First-principles data

tetragonal Al₄Nb₂Zr (I4/mmm, tetragonal) by r2SCAN => modulus of elasticity in shear 94 GPa, Young's modulus (Y) 230 GPa